When the neutral point defect S_Se in AlGaSeS in P3m1 (36-atom cell, chemical potentials of the pure elements) is calculated with MACE-MPA-0+D3(BJ) (machine-learned potential), the formation energy E_f is -0.30 eV.
We ran PBEsol on a (100)-oriented RuB2 surface in Pmmn (d_slab = 5.7 Å) and found that its average DOS within approximately ±0.2 eV of the Fermi level is 0.358 states/eV per atom.
When the neutral point defect Ge_Rh in RhYGe in Pnma (24-atom cell, chemical potentials of the pure elements) is calculated with r²SCAN, the formation energy E_f is 1.61 eV.
We ran r²SCAN on the point defect Pb_Cd in CdYb in Pm-3m (substitution level 1/16) and found that its lattice parameter along the a axis is 3.750 Å, its average distance from the dopant site to its 8 nearest neighbors is 3.260 Å and its ΔV_atom/V_atom is 0.550 %.
When the (010) surface of ScAlO3 in P21/m (6.5 Å film) is calculated with r2SCAN+rVV10, the VBM depth below vacuum is 5.67 eV.
When Al4CaSr3O10 in P1 is calculated with TPSSh (remark: doubtful: it includes the strain energy of another functional's geometry), the energy of mixing ΔE_mix (reference states: Ca2Al2O5 and Sr2Al2O5, both in space group Ima2) is 4.583 meV atom⁻¹.
We ran r2SCAN+rVV10+SOC on a (100)-oriented AlHf2 surface in I4/mcm (d_slab = 6.8 Å) (remark: doubtful: it includes the strain energy of another functional's geometry) and found that its γ_surf is 2.35 J m-2.
When a (110)-oriented InIr2W surface in P4/mmm (d_slab = 4.0 Å) is calculated with LDA (remark: doubtful: it includes the strain energy of another functional's geometry), the γ_surf is 2.91 J m-2.